Formula; Space group; Case; Theory; Result
trigonal MgLaNi2Ga2 (11-20) surface; P-3m1, trigonal; 4.2 Å thin film; r²SCAN; "mean distance to the closest neighbouring atom 2.468 angstrom; extent of the slab's atomic coordinates along the surface normal 2.693 angstrom; closest atom–atom distance 2.322 angstrom"
orthorhombic Y3ZnN (100) surface; Cmcm, orthorhombic; 7.0 Å thin film; r²SCAN; "mean distance to the closest neighbouring atom 2.374 angstrom; extent of the slab's atomic coordinates along the surface normal 5.482 angstrom; closest atom–atom distance 2.236 angstrom"
V3Mo2Rh; P4/mmm; (110) surface, 6.4 Å film; r²SCAN; "mean distance to the closest neighbouring atom 2.552 angstrom; extent of the slab's atomic coordinates along the surface normal 4.263 angstrom; closest atom–atom distance 2.503 angstrom"
monoclinic HfZrSSe3; Cm, monoclinic; ultrathin sheet, thickness 1 layer; HSE06+D3; "mean distance to the closest neighbouring atom 2.601 angstrom; thickness between the outermost atoms 3.157 angstrom; a 3.734 angstrom; lattice constant b 6.461 angstrom"
orthorhombic MnCo3Ga2 (010) surface; Cmmm, orthorhombic; 11.9 Å thin film; PBEsol; "mean distance to the closest neighbouring atom 2.403 angstrom; extent of the slab's atomic coordinates along the surface normal 10.01 angstrom; closest atom–atom distance 2.355 angstrom"
Ir2In5; -; (001) film, about 11 Å thick, with Ga for the outermost In; PBEsol; "mean distance to the closest neighbouring atom 2.633 angstrom; thickness between the outermost atoms 10.47 angstrom; minimum distance d_min from a substitution site to any atom in the rest of the slab 2.613 angstrom"
delafossite ScCuO2 (11-20) surface; R-3m, rhombohedral; 6.4 Å thin film; HSE06; "mean distance to the closest neighbouring atom 1.869 angstrom; extent of the slab's atomic coordinates along the surface normal 4.778 angstrom; closest atom–atom distance 1.823 angstrom"
tetragonal MgTmSn (100) surface; I4/mmm, tetragonal; 4.4 Å thin film; PBEsol; "mean distance to the closest neighbouring atom 2.980 angstrom; extent of the slab's atomic coordinates along the surface normal 2.250 angstrom; closest atom–atom distance 2.939 angstrom"